DFT results

Calculations on a neutral Cs interstitial in Cs5HF4 (space group I4/m) (30-atom cell, from the pure elements) with GGA-PBEsol yield a formation energy E_f of 2.95 eV. Calculations on a (1 1 0)-oriented tetragonal MoTi2Sb surface (space group P4/mmm) (4.8 Å thin film) with HISS yield a calculated bandgap of 0.00 eV. With LDA, we obtain for a (1 1 0)-oriented tetragonal Sc5GeTe4 surface (space group I4/m) (12.9 Å thin film) (remark: doubtful: it includes the strain energy of another functional's geometry) a surface energy of 0.71 J m-2. With GGA-PBEsol, we obtain for Se substituting for P (Se_P) in rock-salt ScP (space group Fm-3m) (substitution level 1/27) a N(E) within ~0.4 eV of EF of 0.148 states/eV per atom. With HSE, we obtain for HfZrCuSi4 (space group Cmcm) a calculated bandgap of 0.00 eV. Calculations on a (1 1 0)-oriented cubic Rh2ZrSc surface (space group Fm-3m) (4.6 Å thin film) with HSE yield a N(E) within ~0.2 eV of EF of 0.558 states/eV per atom. With r²SCAN+D3(BJ), we obtain for a (0 1 0)-oriented orthorhombic Zn2MgSrF8 surface (space group Cmmm) (10.6 Å thin film) a calculated direct band gap of 5.064 eV. Calculations on neutral N at an interstitial site (N_i) in cubic InNi4Y (space group F-43m) (24-atom cell, chemical potentials of the pure elements) with GGA-PBEsol yield a formation energy E_f of 0.65 eV. With PBE0, we obtain for In substituting for Pb (In_Pb) in monoclinic BiPbO2F (space group P21/m) (substitution level 1/6) a calculated HOMO-LUMO gap of 1.921 eV, a net magnetic moment of the simulation cell (spin only) of 1 Bohr magnetons and a highest spin moment of any atom of 0.159 Bohr magnetons. Calculations on Si substituting for Bi in BiSe2 (space group P-1) (1 in 12) with r²SCAN+D3(BJ) (remark: doubtful: it includes the strain energy of another functional's geometry) yield a substitution energy of 1.42 eV. Calculations on trigonal Zn7CdS5Se3 (space group P3m1) with RS-DDH yield a calculated max. energy gap near EF of 2.561 eV and a calculated HOMO-LUMO gap of 2.561 eV. With r²SCAN, we obtain for a (10-10)-oriented trigonal Mo2TaN3 surface (space group P-31m) (4.3 Å thin film) a N(E) within ~0.2 eV of EF of 0.491 states/eV per atom. Calculations on the neutral Al vacancy (V_Al) in monoclinic AlBrI2 (space group Cm) (36-atom host supercell) with r²SCAN+D3(BJ) yield a mean outward relaxation of the nearest neighbours around the defect of -0.224 angstrom and a greatest distance moved by any host atom of 1.734 angstrom. With r²SCAN, we obtain for the neutral Cd vacancy (V_Cd) (site 2 of 2) in orthorhombic CdO (space group Pmmn) (24-atom host supercell) a net magnetic moment of the simulation cell (spin only) of 2 Bohr magnetons and a highest spin moment of any atom of 0.501 Bohr magnetons. Calculations on a (11-20)-oriented rhombohedral AlGa2Ni4Y surface (space group R-3m) (8.0 Å thin film) with HISS yield a calculated bandgap of 0.00 eV. Calculations on Rh substituting for vanadium (Rh_V) in A15 V3Ge (substitution level 1/24) with MACE-MPA-0 (machine-learned potential) yield a substitution energy of -0.56 eV. With r²SCAN, we obtain for rock-salt TiC a lattice parameter a of 4.328 angstrom. Experimentally, it has a = 4.327 Å (fcc, X-ray diffraction). With r²SCAN+rVV10, we obtain for Hf substituting for Ti (Hf_Ti) in hexagonal PdTiGe (space group P-62m) (x_Hf = 16.7%) a N(E) within ~0.4 eV of EF of 0.537 states/eV per atom. Calculations on Ru substituting for Nb (Ru_Nb) in 2H-NbS2 (substitution level 1/8) with HSE06+D3(BJ) yield a N(E) within ~0.4 eV of EF of 0.294 states/eV per atom. With HSE, we obtain for the neutral Lu vacancy (V_Lu) in hexagonal NbLuN2 (space group P63/mmc) (32-atom host supercell) a calculated max. energy gap near EF of 0.236 eV and a calculated HOMO-LUMO gap of 0.000 eV. Calculations on monoclinic NbZr5B3C2 (space group C2/m) with vdW-DF2 yield a N(E) within ~0.4 eV of EF of 0.401 states/eV per atom. With HSE, we obtain for the (010) surface of In2Ga2BAs5 (space group Cm) (4.0 Å film) an ionization potential of 5.62 eV. Calculations on a 2D form of rhombohedral Ge2O3 (space group R-3) (1L) with LDA yield an electron affinity of 2.25 eV. With r²SCAN, we obtain for a (1 1 1)-oriented cubic Rh3Nb surface (space group Pm-3m) (11.1 Å thin film) an average nearest-neighbour interatomic distance of 2.643 angstrom, a distance between the top and bottom atomic planes of the slab of 8.834 angstrom and a closest atom–atom distance of 2.615 angstrom.